DFT results

Formula; Space group; Case; Method; Remark; ¹⁷⁷Hf Fermi contact hyperfine interaction [MHz]; b(¹⁷⁷Hf) in A∥ = a + 2b [MHz]
monoclinic HfO2; P21/c; F on O's site next to interstitial H, charge +1, spin 1/2, on the O site with 3 Hf at a mean 2.08 Å, about C1 symmetry, nucleus: Hf with 7 O at 2.10 to 2.23 Å and 1 H at 2.34 Å, with the most spin; DD-PBE0 on HSE06 geometries; "hardly checked against measurements for such a metal; this charge is never the stable one; the orbital term is left out, and may be large; the isotropic part lacks core polarization"; -8.41; 7.51